Computed values

1. reaction O2* → 2 O* on Ru(10-15) precovered with 2.4 Me-amd per nm², 1.69 nm² cell, Me-amd: N,N'-dimethylacetamidinate: r²SCAN+rVV10//rev-vdW-DF2 (remark: the same calculation in rev-vdW-DF2 missed its lab check on clean surfaces' barriers) reverse barrier referenced to the products adsorbed separately 3.82 eV
2. SiH2I2(ad) → SiHI2(ad) + H(ad) on Co/Si-terminated CoSi(100) precovered with 13.7 × 10¹⁴ Si atoms/cm², supercell area of 1.17 nm²: RPBE//rev-vdW-DF2 reverse barrier referenced to the products adsorbed separately 1.73 eV, apparent activation energy relative to the gas-phase reactant 0.71 eV
3. the reaction Si2H6* → SiH3SiH2* + H* on Mo(321) precovered with 7.2 Cl per nm², 1.11 nm² cell: optB88-vdW//rev-vdW-DF2 (remark: the same calculation in rev-vdW-DF2 missed its lab check on clean surfaces' barriers; the layer rearranges into a higher form than its reference, and a lower one may exist; an adsorbate has partly split; an adsorbed state may be short-lived) reverse barrier referenced to the products adsorbed separately 1.41 eV
4. surface step Si3H8* + Cl* → SiH3SiH2SiH2* + HCl* on the Si-terminated NbSi2(10-12) surface carrying 9.1 preadsorbed Cl per nm², supercell area of 1.53 nm²: RPBE//rev-vdW-DF2 (remark: the surface itself rearranges; the layer rearranges into a lower form than its reference; the layer rearranges into a higher form than its reference, and a lower one may exist; the layer has a lower arrangement that the search missed; the barrier may be too high, as the path starts above the reactants' lowest state; the search may have missed a lower arrangement of the layer; may include a further rebuilding of the surface) reverse barrier referenced to the products adsorbed separately 2.82 eV